First-principles data

Zr3Al2 (P42/mnm), r2SCAN structure
functional: PBEsol + Boltzmann transport with a constant mean free path
remark: the same calculation in r2SCAN missed its lab check; so anisotropic that a polycrystal's value can lie far from the mean
ordinary weak-field Hall coefficient at 295 K (negative if electron-like) (field along a): 1.21 ×10⁻¹⁰ m³/C
ordinary weak-field Hall coefficient at 295 K (negative if electron-like) (field along c): 2.61 ×10⁻¹⁰ m³/C
ordinary weak-field Hall coefficient at 295 K (negative if electron-like) (averaged over directions): 1.68 ×10⁻¹⁰ m³/C

LaIr2 (Fd-3m), r2SCAN structure
functional: r²SCAN+SOC + Boltzmann transport with a constant relaxation time
remark: the same calculation in r2SCAN missed its lab check on Hall coefficients for a constant mean free path
ordinary weak-field Hall coefficient at 295 K (negative if electron-like): -11.7 ×10⁻¹⁰ m³/C

CaNi$_4$B (P6/mmm), r²SCAN geometry
functional: LAK + Boltzmann transport with a constant relaxation time
remark: the same calculation in r2SCAN missed its lab check on Hall coefficients for a constant mean free path
ordinary weak-field Hall coefficient at 295 K (negative if electron-like) (field along a): -4.34 ×10⁻¹⁰ m³/C
ordinary weak-field Hall coefficient at 295 K (negative if electron-like) (field along c): 0.544 ×10⁻¹⁰ m³/C
ordinary weak-field Hall coefficient at 295 K (negative if electron-like) (averaged over directions): -2.71 ×10⁻¹⁰ m³/C

Li$_3$Ga$_2$ (R$\bar{3}$m), r²SCAN geometry
functional: HSE06 + Boltzmann transport with a constant mean free path
remark: the same calculation in r2SCAN missed its lab check
ordinary weak-field Hall coefficient at 295 K (negative if electron-like) (field along a): 2.01 ×10⁻¹⁰ m³/C
ordinary weak-field Hall coefficient at 295 K (negative if electron-like) (field along c): 5.61 ×10⁻¹⁰ m³/C
ordinary weak-field Hall coefficient at 295 K (negative if electron-like) (averaged over directions): 3.21 ×10⁻¹⁰ m³/C

Zr$_2$Cd (I4/mmm), r²SCAN geometry
functional: LAK + Boltzmann transport with a constant mean free path
remark: the same calculation in r2SCAN missed its lab check; a component's sign depends on the scattering that is assumed
ordinary weak-field Hall coefficient at 295 K (negative if electron-like) (field along a): 5.89 ×10⁻¹⁰ m³/C
ordinary weak-field Hall coefficient at 295 K (negative if electron-like) (field along c): -2.06 ×10⁻¹⁰ m³/C
ordinary weak-field Hall coefficient at 295 K (negative if electron-like) (averaged over directions): 3.24 ×10⁻¹⁰ m³/C

Ba$_5$Al$_5$Sn (P$\bar{6}$m2), r²SCAN geometry
functional: r²SCAN+SOC + Boltzmann transport with a constant mean free path
remark: the same calculation in r2SCAN missed its lab check
ordinary weak-field Hall coefficient at 295 K (negative if electron-like) (field along a): 11.4 ×10⁻¹⁰ m³/C
ordinary weak-field Hall coefficient at 295 K (negative if electron-like) (field along c): -5.11 ×10⁻¹⁰ m³/C
ordinary weak-field Hall coefficient at 295 K (negative if electron-like) (averaged over directions): 5.89 ×10⁻¹⁰ m³/C

B2 LiHg, r²SCAN geometry
functional: LAK + Boltzmann transport with a constant relaxation time
remark: the same calculation in r2SCAN missed its lab check on Hall coefficients for a constant mean free path
ordinary weak-field Hall coefficient at 295 K (negative if electron-like): -0.955 ×10⁻¹⁰ m³/C

LiGe (I4$_1$/amd), r²SCAN geometry
functional: r²SCAN + Boltzmann transport with a constant mean free path
remark: this method missed its lab check
ordinary weak-field Hall coefficient at 295 K (negative if electron-like) (field along a): 5.76 ×10⁻¹⁰ m³/C
ordinary weak-field Hall coefficient at 295 K (negative if electron-like) (field along c): 1.07 ×10⁻¹⁰ m³/C
ordinary weak-field Hall coefficient at 295 K (negative if electron-like) (averaged over directions): 4.20 ×10⁻¹⁰ m³/C